DFT results

Compound & Symmetry & Case & Theory & Remark & Result \\
\hline
Ta3V2Al6 & Cmmm & - & PET-OMAD-S (machine-learned potential) & - & formation energy from the elements -0.14 eV per atom \\
NdBi$_{2}$O$_{4}$Cl & P4/mmm & - & PBEsol & - & spin polarization near E$_{F}$ 97.27 %; maximum site-projected spin moment 2.762 Bohr magnetons \\
Ca$_{2}$Al$_{2}$Te$_{5}$ & P$\bar{3}$m1 & +1.6% isotropic strain within the (0001) plane & HSE06+D3 & - & unit cell dimension a 4.398 Å; length of lattice vector c 18.09 Å; density 4.232 g/cm3; mean distance to the closest neighbouring atom 2.763 Å; shortest Te–X distance (X in the first shell) 2.505 Å; distance from tellurium to the furthest atom in its first coordination sphere 3.155 Å \\
Co3Ti2Si & P-3m1 & - & LDA & doubtful & formation energy from the elements -0.63 eV per atom \\
Cs$_{2}$TlAlCl$_{6}$ & Fm$\bar{3}$m & -0.75% isotropic strain within the (111) plane & GLLB-SC & doubtful & m$_{e}$* 0.49 m_0 \\
KSc2Br6 & P-31m & - & optPBE-vdW & - & D(E) averaged from about 0.2 eV below to about 0.2 eV above E$_{F}$ 1.179 states/eV per atom \\
MnNi$_{2}$Al & Cmmm & with the lattice vectors of MnPt$_{2}$Al & r2SCAN & - & magnetization M 1.23 μ_B/atom \\
VGa$_{2}$O$_{4}$ & Imma & - & PBEsol & - & magnetization M 0.38 μ_B/atom \\
ordered Ge$_{0.5}$Si$_{0.5}$C & R3m & - & LDA & - & atomic volume 11.4 Å^3/atom \\
SrNiP$_{6}$ & C2/m & - & PBEsol & - & D(E) averaged from about 0.2 eV below to about 0.2 eV above E$_{F}$ 0.090 states/eV per atom \\
Rb$_{2}$AuBr$_{7}$ & I4/mmm & - & rSCAN & doubtful: it includes the strain energy of another functional's geometry & formation energy from the elements -1.02 eV per atom \\
Sr$_{2}$AgAuBi$_{2}$ & P$\bar{4}$m2 & - & PET-OMat-S (machine-learned potential) & - & c$_{44}$ 16.77 GPa; ν (Hill average) 0.309; longitudinal wave velocity of the polycrystalline aggregate 2.900 km s⁻¹; S-wave velocity of the polycrystalline material 1.526 km s⁻¹; Debye temperature from elastic constants 161.5 K \\
FeIr$_{2}$ & C2/m & 120-degree spiral spin configuration & LDA & - & calculated electronic band gap 0.00 eV \\
CrFeRhGe & F$\bar{4}$3m & - & WC & - & D(E) averaged from about 0.2 eV below to about 0.2 eV above E$_{F}$ 1.010 states/eV per atom; average v$_{F}$ 1.465 10⁵ m/s; spin polarization near E$_{F}$ 97.44 %; maximum site-projected spin moment 2.097 Bohr magnetons \\
ordered Hg$_{0.25}$Mg$_{0.75}$Se$_{0.75}$Te$_{0.25}$ & P3m1 & - & PET-OMat-S (machine-learned potential) & - & atomic volume 29.4 Å^3/atom \\
C6H12AgN2O8 & P-1 & -2.4% biaxial strain in the (001) plane & rVV10 & - & calculated electronic band gap 0.00 eV \\
LaAuCuGa$_{2}$ & P4/nmm & +1% isotropic strain within the (001) plane & r2SCAN & - & D(E) averaged from about 0.2 eV below to about 0.2 eV above E$_{F}$ 0.539 states/eV per atom; mean biaxial stress (tension positive) 1.188 GPa \\
Rb3NaAu2P2 & Pm & - & HSE06 & - & average distance from the P site to its 2 nearest neighbors 2.398 Å \\
Ta$_{4}$W$_{3}$Ru & C2/m & - & PBEsol & - & calculated electronic band gap 0.00 eV \\
CsSnI2Br perovskite & P4/mmm & - & MACE-MPA-0 (machine-learned potential) & - & shear modulus (VRH average) 8.26 GPa; E$_{VRH}$ 21.52 GPa; frequency of the highest optical mode at Γ in the computed cell 51.10 cm⁻¹; ΔE (vs. Pmmm phase) -44.31 meV per atom; ν (Hill average) 0.302; longitudinal wave velocity of the polycrystalline aggregate 2.645 km s⁻¹ \\
Ba$_{3}$SrNb$_{2}$O$_{9}$ & P$\bar{3}$m1 & +2.4% strain applied along the [11$\bar{2}$0] axis & r2SCAN & doubtful: the result may have an error that comes from the set-up or the analysis & m$_{e}$* 0.89 m_0 \\
ordered TiSi$_{0.75}$Ge$_{0.25}$ & P2/m & - & r2SCAN & - & shortest Ge–X distance (X in the first shell) 2.664 Å; distance from germanium to the furthest atom in its first coordination sphere 2.978 Å \\
SnMoS$_{4}$ & - & freestanding sheet & HSE06 & - & ionisation energy 6.00 eV \\
Sn$_{3}$As$_{4}$ & P$\bar{4}$3m & - & r2SCAN & - & m$_{e}$* 0.14 m_0 \\